Calculated properties

When InAlSb2 (P3m1) (-1.2% biaxial strain in the (0001) plane) is calculated with GGA-PBE, the lattice parameter a is 4.477 Å, the lattice constant c is 7.509 Å, the calculated density is 4.908 g/cm^3, the mean nearest-neighbour distance is 2.731 Å, the shortest Al nearest-neighbour distance is 2.699 Å and the longest Al–neighbour distance in the first coordination sphere is 2.724 Å.